rev-vdW-DF2 gives an ordered monolayer of the carboxylic acid C19H38O2 (R-COOH → RCOO* + ½ H2, R = octadecyl) on clean W(110) (molecular coverage 4.72 nm⁻², 1 per periodic cell) a number of gauche bonds in the tails of 0 per cell, a mean number of bonds to the surface of 2 per molecule and a mean bond length from the molecule's O to the surface's W of 2.10 Å.

r²SCAN gives MgO (Fm-3m) (in shear on (111) along [11-2], other stresses relaxed) (remark: past the first instability in r2SCAN) a distance between the Mg-O neighbours that the load stretches most (at 42% shear strain) of 2.484 Å, a distance between the Mg-O neighbours that the load stretches most (at 45.5% shear strain) of 2.527 Å and a distance between the Mg-O neighbours that the load stretches most (at 49% shear strain) of 2.571 Å.

PBEsol ΔSCF on r²SCAN+rVV10 geometries predicts that a C atom (in C14H17Ru; bonded to 3 C, and to Ir of the surface) of reacted Ru(EtCp)2 (split into C14H17Ru (on Ir) and H (on Ir)) on bare Ir(111) (coverage 0.98 per nm²) (remark: its lab check passed, but had no case like this; other products may be lower) has a core-level C 1s binding energy (from the Fermi level, calibrated to one measured line) of 284.50 eV.

GGA-PBEsol predicts that polar orthorhombic (Pca21) HfO2 with V on 6.25% of the cation sites and N on 3.12% of the anion sites (stress-free, one quasi-random Hf30V2O62N2 cell) (remark: not checked against measurements) has a Hill bulk modulus of 179 GPa and a Hill shear modulus of 100 GPa.